First-principles data

[r2SCAN] rhombohedral As2 Ga5 P1 Sb2 (R3m), (11-20)-oriented surface, 6.2 Å film: E_vac − E_CBM = 4.69 eV
[LDA] rhombohedral Ga1 S1 (R-3m), two-dimensional (2D) nanosheet, 3 layers: E_vac − E_CBM = 4.32 eV
[PBE+D3(BJ)] orthorhombic Ag1 Cu1 S1 (Cmcm), (010)-oriented surface, 13.7 Å film: E_vac − E_CBM = 4.26 eV
[PBE+D3] In2SeS (R3m), sheet, 3 layers (remark: doubtful): E_vac − E_CBM = 5.06 eV
[rev-vdW-DF2] tetragonal Ge1 Si2 (I-4m2), (100)-oriented surface, 7.9 Å film, hydrogen-capped: E_vac − E_CBM = 3.62 eV
[HSE06@PBE] trigonal Hf1 S1 Se1 (P3m1), two-dimensional (2D) nanosheet, 3 layers: E_vac − E_CBM = 4.74 eV
[PBEsol] MgZnTe2 (R3m), (11-20) surface, 4.4 Å film: E_vac − E_CBM = 3.06 eV
[PBE] Bi2 Ge1 S2 Te2, two-dimensional (2D) nanosheet (remark: doubtful): E_vac − E_CBM = 5.08 eV
[PBE+D3] orthorhombic As2 Ga3 P1 (Imm2), (100)-oriented surface, 8.0 Å film: E_vac − E_CBM = 3.95 eV
[r2SCAN+rVV10] orthorhombic As1 Ga3 N2 (Cmc2_1), (110)-oriented surface, 10.3 Å film: E_vac − E_CBM = 4.15 eV
[PBE+D3(BJ)] I-Cu2WS4 (I-42m), sheet, 2 layers: E_vac − E_CBM = 4.16 eV
[r2SCAN+D4] monoclinic Bi2 Sb2 Se3 Te3 (C2/m), two-dimensional (2D) nanosheet, 1 layer: E_vac − E_CBM = 4.45 eV
[PBEsol] rhombohedral Lu1 O1 Rb1 S1 (R3m), (11-20)-oriented surface, 7.4 Å film: E_vac − E_CBM = 1.49 eV
[HSE03] HfTiO4 (I-4m2), (100) surface, 5.8 Å film: E_vac − E_CBM = 3.67 eV
[PBE] orthorhombic ordered Mg0.5Zn0.5O (Pmn2_1), (100)-oriented surface, 8.3 Å film: E_vac − E_CBM = 3.59 eV
[PBEsol] monoclinic ordered Sn0.5Ge0.5O2 (P2_1/c), (010)-oriented surface, 4.7 Å film: E_vac − E_CBM = 6.23 eV
[vdW-DF] monoclinic As1 Ga2 In1 P2 (Cm), (010)-oriented surface, 4.0 Å film: E_vac − E_CBM = 3.51 eV
[LAK] orthorhombic Bi2Se3 (Pnma), (001)-oriented surface, 22.9 Å film: E_vac − E_CBM = 4.23 eV
[PBE+D3(BJ)] monoclinic ordered SnS1.5Se0.5 (Pm), two-dimensional (2D) nanosheet, 1 layer (remark: doubtful): E_vac − E_CBM = 5.15 eV
[HSE06@PBE] orthorhombic SiP2 (Pbam), two-dimensional (2D) nanosheet, 2 layers: E_vac − E_CBM = 3.86 eV
[PBE0@PBE] monoclinic ordered SnS0.5Se1.5 (Pm), two-dimensional (2D) nanosheet, 2 layers (remark: doubtful): E_vac − E_CBM = 4.95 eV
[HSE06@PBE] Ge2Si (Imma), (100) surface, 4.0 Å film, hydrogen-capped: E_vac − E_CBM = 2.46 eV
[SCAN] rhombohedral Al1 As1 In1 Sb1 (R3m), (11-20)-oriented surface, 4.4 Å film: E_vac − E_CBM = 3.68 eV
[LDA] trigonal ordered Cd0.5Hg0.5Se (P3m1), (11-20)-oriented surface, 8.7 Å film: E_vac − E_CBM = 4.76 eV
[HSE06@PBE] Hf2 O5 S1 Sn1, two-dimensional (2D) nanosheet (remark: doubtful): E_vac − E_CBM = 3.93 eV
[PBEsol] tetragonal γ-LiAlO2, (001)-oriented surface, 6.3 Å film: E_vac − E_CBM = 2.53 eV
[SCAN] rutile-type ZrO2 (P4_2/mnm), (100)-oriented surface, 9.8 Å film: E_vac − E_CBM = 3.56 eV; vs measured: ZrO2 (phase not stated): electron affinity 2.5 eV
[revPBE] hexagonal La2O3, (0001)-oriented surface, 6.2 Å film: E_vac − E_CBM = 1.22 eV; vs measured: La2O3 (P-3m1): electron affinity 1.9 eV
[r2SCAN+D3(BJ)] trigonal ordered In0.5Ga0.5S (P-3m1), two-dimensional (2D) nanosheet, 3 layers (remark: doubtful): E_vac − E_CBM = 4.23 eV
[PBEsol] ordered AlTe0.5Se0.5, point defect P_Se in a sheet, 1 in 9 (remark: doubtful): E_vac − E_CBM = 5.11 eV
[r2SCAN+rVV10] BiSbSe2Te (P2/m), sheet, 2 layers: E_vac − E_CBM = 4.71 eV
[HSE06] monoclinic Cl2 Hf1 N2 Ti1 (P2_1/m), two-dimensional (2D) nanosheet, 1 layer: E_vac − E_CBM = 4.79 eV